We ran HSE on MgCdZn2O4 (magnesium cadmium zinc oxide) in I-42m, #121 and found that its computed bandgap is 2.46 eV.